dried amorphous SiO2 surface with strained, exposed Si and a free OH density of 1.4 nm⁻², C atom (in C3H9Si; bonded to 3 H and Si; one of 3 alike) of reacted SiHMe3 (split into C3H9Si (on O) and H (on Si)), adsorbate coverage of 0.69 per nm²
functional: HSE06 ΔSCF on r2SCAN+rVV10 geometries
remark: not checked against measurements; one small patch, and a learned potential made the glass; the surface is metastable, as it has a lower form; other products may be lower
core-level C 1s binding-energy shift (relative to C bonded to 3 H and Si in gaseous SiHMe3): -0.27 eV